DFT results

Calculations on a S atom occupying an O lattice site ($\mathrm{S_{O}}$) (next to 1 Mg, 2 Sn and 1 Zn) in monoclinic MgZn$_{3}$Sn$_{2}$O$_{8}$ [C2/m] (1 in every 16 substituted) with SevenNet-0+D3(BJ) (machine-learned potential) yield a substitution energy of 3.08 eV.

Calculations on the (101) face of tetragonal Rb$_{2}$TeBr$_{4}$I$_{2}$ [I4/m] (12.7 Å thin film) with BEEF-vdW yield an electron affinity of 4.06 eV.

Calculations on a Si atom occupying a Ge lattice site ($\mathrm{Si_{Ge}}$) (next to 1 Ge, 3 Pd and 5 Zr) in monoclinic Zr$_{2}$PdGe$_{2}$ [C2/m] (1 in every 12 substituted) with DFT (PBEsol) yield a density of states within about 0.4 eV of the Fermi level of 0.482 states/eV per atom.

With DFT (PBEsol), we obtain for cubic Sr$_{4}$O$_{3}$ [P$\bar{4}$3m] a bulk modulus of 44 GPa.

Calculations on a 2D slab of CuB₂C₈N₈ with DFT (PBEsol) yield an electron affinity of 7.79 eV.

With HSE06 hybrid DFT, we obtain for neutral Cu in an interstitial position ($\mathrm{Cu_{i}}$) in monoclinic Li$_{2}$CaThTe$_{4}$ [P2/m] (32-atom cell, chemical potentials of the pure elements) (remark: doubtful: it includes the strain energy of another functional's geometry) a defect formation energy of 0.71 eV.

Calculations on In substituting for Pd in BaPdRhGe2 [I-4m2] (1 in 5) with SG4 yield a density of states within about 0.4 eV of the Fermi level of 0.631 states/eV per atom.

Calculations on the (11$\bar{2}$0) face of trigonal Ba$_{2}$Rh [P$\bar{3}$m1] (6.6 Å thin film) with PET-MAD-S 1.6 (machine-learned potential) yield a surface energy of 0.43 J/m2.